DFT results

SnC₂Si₂ in Cm / r²SCAN / formation energy: 0.6 eV atom⁻¹